Computed values

crystal; system; theory; remark; reverse activation barrier from the separately adsorbed products [eV]
dissociation of adsorbed TiCl3 into adsorbed TiCl2 and Cl on the Si-terminated (111) surface of C54-phase TiSi2 with 13.2 preadsorbed Si atoms per nm²; simulation cell of 1.36 nm² in the surface plane; optB88-vdW//rev-vdW-DF2; "the same calculation in rev-vdW-DF2 missed its lab check on clean surfaces' barriers; the surface itself rearranges; an adsorbed state may be short-lived; the search may have missed a lower arrangement of the layer"; 0.83
N2H4* → 2 NH2* on NH-precovered Ru(0001) (5.9 NH/nm²); simulation cell of 1.02 nm² in the surface plane; RPBE//rev-vdW-DF2; the layer rearranges into a lower form than its reference; 1.97